Calculated properties

formula & system & theory & remark & electric quadrupole coupling constant C_Q of the O-17 nucleus [MHz] \\
\hline
InGaZnO$_{4}$ (amorphous, quench rate = 3 K/ps) & O atom (bonded to 3 In and 1 Ga; 3.13 Å from the defect) at an O vacancy holding two H (charge +2; as one H on metal and a hydroxyl; the missing O was bonded to 2 In and 1 Zn; nearest metals In at 2.1 Å, Zn at 2.1 Å, In at 2.2 Å, Ga at 2.9 Å and Zn at 3.4 Å) & LAK on r2SCAN geometries & such values missed their lab check; a learned potential made the glass & 2.14 \\